Simulation summary

Calculations on gaseous In(dmp) (name: (3-dimethylaminopropyl)indium) with ωB97X-D3(BJ) yield a central atom–ligand distance d(In–C) of 2.253 angstrom, a d(In–N) of 2.526 angstrom and a ∠C–In–N of 76 degrees.

Calculations on gaseous InMe2(NMe3)⁻ (singlet, anion of: dimethyl(trimethylamine)indium) with ωB97X-D3(BJ) yield a central atom–ligand distance d(In–C) of 2.309 angstrom, a d(In–N) of 2.811 angstrom, a carbon–indium–carbon angle of 96 degrees and a ∠C–In–N of 85 degrees.

Calculations on gaseous InMe(NMe3) (name: methyl(trimethylamine)indium) with ωB97X-D3(BJ) yield a central atom–ligand distance d(In–C) of 2.242 angstrom, a d(In–N) of 2.630 angstrom and a ∠C–In–N of 87 degrees.

With ωB97X-D3(BJ), we obtain for gaseous In(CF3)⁻ (doublet, anion of: (trifluoromethyl)indium) a d(In–C) of 2.398 angstrom.

With ωB97X-D3(BJ), we obtain for the gas-phase silylation InCp + SiH4 → In(SiH3) + CpH an In–C bond distance (reacting bond, first reactant) of 2.59 angstrom, a MBO of the reacting In–C bond in reactant 1 of 1.35, an In Hirshfeld charge (first reactant) of 0.23 e, a d(H–Si) of the reacting bond in the second reactant of 1.48 angstrom and a MBO(H–Si) for the reacting bond in the second reactant of 0.96.

Calculations on gaseous InMe2(SiMe3) (name: dimethyl(trimethylsilyl)indium) with ωB97X-D3(BJ) yield a central atom–ligand distance d(In–C) of 2.161 angstrom, a d(In–Si) of 2.549 angstrom, a carbon–indium–carbon angle of 113 degrees, a C-In-Si bond angle (min.) of 123 degrees and a widest angle at indium between In–C and In–Si bonds of 124 degrees.

Calculations on gaseous In(iPr)Cl2 with PBE0-D3(BJ) yield a d(In-C), centre to ligand of 2.164 angstrom, a d(In-Cl), centre to ligand of 2.333 angstrom, an IAO partial charge of the central In atom of 0.95 e and a QTAIM atomic charge q(In) at the central atom of 1.41 e.

Calculations on gaseous InMe2(SH)⁻ (doublet, anion of: dimethyl(sulfanyl)indium) with ωB97X-D3(BJ) yield a central atom–ligand distance d(In–C) of 2.219 angstrom, a d(In–S) of 2.539 angstrom, a carbon–indium–carbon angle of 113 degrees, a C-In-S bond angle (min.) of 103 degrees and a widest angle at indium between In–C and In–S bonds of 105 degrees.

Calculations on the product adduct in the gas-phase ligand-exchange reaction of In(CH3)3 with Al(C2H5)3 to give In(C2H5)(CH3)2 and Al(C2H5)2(CH3) (total electron spin 0) with ωB97X-D3(BJ) yield a r_In–C (bond cleaved in the reaction) of 4.26 angstrom, an In-C Mayer bond order (bond broken by the reaction) of 0.00, a r_Al–C (bond cleaved in the reaction) of 3.88 angstrom, an Al-C Mayer bond order (bond broken by the reaction) of 0.00, a r_In–C (bond formed during the reaction) of 2.15 angstrom and a MBO of the In–C bond that forms in the reaction of 1.03.

Calculations on gaseous InMe3(NMe3) with PBE0-D3(BJ) yield a d(In-C), centre to ligand of 2.180 angstrom, a d(In-N), centre to ligand of 2.434 angstrom, an IAO partial charge of the central In atom of 0.90 e and a QTAIM atomic charge q(In) at the central atom of 1.28 e.

Calculations on gaseous InMeF⁺ (singlet, cation of: fluoro(methyl)indium) with ωB97X-D3(BJ) yield a d(In–C) of 2.077 angstrom, a d(In–F) of 1.867 angstrom and a ∠C–In–F of 180 degrees.

Calculations on gaseous InMe2(SH) (name: dimethyl(sulfanyl)indium) with ωB97X-D3(BJ) yield a central atom–ligand distance d(In–C) of 2.139 angstrom, a d(In–S) of 2.392 angstrom, a carbon–indium–carbon angle of 132 degrees, a C-In-S bond angle (min.) of 113 degrees and a widest angle at indium between In–C and In–S bonds of 115 degrees.

Calculations on gaseous InMe(NMe2)2 (name: bis(dimethylamido)(methyl)indium) with ωB97X-D3(BJ) yield a central atom–ligand distance d(In–C) of 2.133 angstrom, a central atom–ligand distance d(In–N) of 2.016 angstrom, a C-In-N bond angle (min.) of 120 degrees, a widest angle at indium between In–C and In–N bonds of 121 degrees and a nitrogen–indium–nitrogen angle of 118 degrees.

Calculations on gaseous InMe3(NHMe2) (name: (dimethylamine)trimethylindium) with ωB97X-D3(BJ) yield a central atom–ligand distance d(In–C) of 2.170 angstrom, a d(In–N) of 2.380 angstrom, a smallest C–In–C valence angle of 118 degrees, a widest C–In–C angle of 119 degrees, a C-In-N bond angle (min.) of 96 degrees and a widest angle at indium between In–C and In–N bonds of 97 degrees.

With ωB97X-D3(BJ), we obtain for gaseous In(tBu)2 (name: bis(tert-butyl)indium) a central atom–ligand distance d(In–C) of 2.230 angstrom and a carbon–indium–carbon angle of 118 degrees.

With ωB97X-D3(BJ), we obtain for the product adduct in the gas-phase ligand-exchange reaction of In(CH3)3 with SiH2Cl2 to give In(CH3)2Cl and SiH2ClCH3 (total electron spin 0) a r_In–C (bond cleaved in the reaction) of 4.14 angstrom, an In-C Mayer bond order (bond broken by the reaction) of 0.00, a r_Si–Cl (bond cleaved in the reaction) of 3.57 angstrom, a Si-Cl Mayer bond order (bond broken by the reaction) of 0.03, a r_In–Cl (bond formed during the reaction) of 2.39 angstrom and a MBO of the In–Cl bond that forms in the reaction of 0.82.

With ωB97X-D3(BJ), we obtain for the In(CH3)3 + N2H4 → In(NH2NH)(CH3)2 + CH4 TS (protolysis, gas phase) (on the singlet potential energy surface) an In···C separation in the bond undergoing cleavage of 2.47 angstrom, an order of the breaking indium-carbon bond from Mayer analysis of 0.47, a H···N separation in the bond undergoing cleavage of 1.33 angstrom, an order of the breaking hydrogen-nitrogen bond from Mayer analysis of 0.40, a length of the developing indium–nitrogen bond of 2.20 angstrom and a Mayer bond order of the forming In-N bond of 0.55.

With ωB97X-D3(BJ), we obtain for gaseous InMe(OMe) (name: methoxo(methyl)indium) a central atom–ligand distance d(In–C) of 2.189 angstrom, a d(In–O) of 2.003 angstrom and a ∠C–In–O of 110 degrees.

Calculations on gaseous InMe3(py)⁻ (doublet, anion of: trimethyl(pyridine)indium) with ωB97X-D3(BJ) yield a central atom–ligand distance d(In–C) of 2.196 angstrom, a d(In–N) of 2.193 angstrom, a smallest C–In–C valence angle of 113 degrees, a widest C–In–C angle of 115 degrees, a C-In-N bond angle (min.) of 103 degrees and a widest angle at indium between In–C and In–N bonds of 104 degrees.

With ωB97X-D3(BJ), we obtain for the transition state of the gas-phase ligand exchange In(CH3)3 + SiCl4 → In(CH3)2Cl + SiCl3CH3 (singlet path) an In···C separation in the bond undergoing cleavage of 2.28 angstrom, an order of the breaking indium-carbon bond from Mayer analysis of 0.62, a Si···Cl separation in the bond undergoing cleavage of 2.11 angstrom, an order of the breaking silicon-chlorine bond from Mayer analysis of 0.97, a length of the developing indium–chlorine bond of 2.64 angstrom and a Mayer bond order of the forming In-Cl bond of 0.29.

With ωB97X-D3(BJ), we obtain for gaseous InMe2(NHMe) (name: dimethyl(methylamido)indium) a central atom–ligand distance d(In–C) of 2.139 angstrom, a d(In–N) of 2.021 angstrom, a carbon–indium–carbon angle of 132 degrees, a C-In-N bond angle (min.) of 113 degrees and a widest angle at indium between In–C and In–N bonds of 115 degrees.

With ωB97X-D3(BJ), we obtain for gaseous InEt(hmds) (name: (bis(trimethylsilyl)amido)(ethyl)indium) a central atom–ligand distance d(In–C) of 2.204 angstrom, a d(In–N) of 2.085 angstrom and a ∠C–In–N of 112 degrees.

Calculations on gaseous InPhCl2 (name: dichloro(phenyl)indium) with ωB97X-D3(BJ) yield a central atom–ligand distance d(In–C) of 2.095 angstrom, a central atom–ligand distance d(In–Cl) of 2.310 angstrom, a ∠C–In–Cl of 123 degrees and a chlorine–indium–chlorine angle of 114 degrees.

With ωB97X-D3(BJ), we obtain for gaseous InMe(NH2)2⁻ (doublet, anion of: diamido(methyl)indium) a d(In–C) of 2.215 angstrom, a central atom–ligand distance d(In–N) of 2.143 angstrom, a C-In-N bond angle (min.) of 107 degrees, a widest angle at indium between In–C and In–N bonds of 111 degrees and a nitrogen–indium–nitrogen angle of 103 degrees.